Computed values

Crystal; Space group; Theory; Eg(HSE06) − Eg(HSE06+SOC) [eV]
Be12GeSi8B3C9N3; P63cm; HSE06 with spin-orbit coupling; 0.01